Simulation summary

Crystal & System & Functional & Remark & Net s spin on the atom (in its PAW sphere) [electrons] & Net p spin on the atom (in its PAW sphere) [electrons] & Net d spin on the atom (in its PAW sphere) [electrons] \\
\hline
InGaZnO$_4$ (amorphous, low density, 4.75 g/cm³) & In atom (neighbours O at 2.04, 2.06, 2.07 and 2.09 Å; nearest metal In at 3.04 Å; 2.32 Å from the defect) at an O vacancy (charge +1; the missing O was bonded to 2 In and 1 Ga; nearest metals Ga at 1.8 Å, In at 2.3 Å, In at 2.6 Å, Zn at 2.7 Å and Ga at 3.1 Å) & HSE06 on r²SCAN geometries & a learned potential made the glass; this form is never the stable one in HSE06 & 0.009 & 0.007 & 0.005 \\